First-principles data

formula, space group, system, theory, remark, "length of the most compressed Al-Sb bond, Sb core [Å]", maximum Al–Sb bond length at the Sb core [Å], "homonuclear Sb-Sb bond length, Sb core [Å]"
aluminum antimonide (AlSb), "F-43m, No. 216", "full 60° dislocation, Burgers vector 1/2⟨110⟩, line along ⟨110⟩, glide plane (111), core structure: glide set, with a 5/7 ring and a single period, dipole array with cores 21 Å apart", r2SCAN, not checked against measurements, 2.60, 2.84, 2.85